Calculated properties

Calculations on Cd2Pb2SeS3 (#139) with MACE-MPA-0 (machine-learned potential) (remark: doubtful: the cell and its end members may not have kept one structure) yield an E_mix (ref. PbCdS2 and PbCdSe2, both P4/mmm) of -7.741 meV atom⁻¹.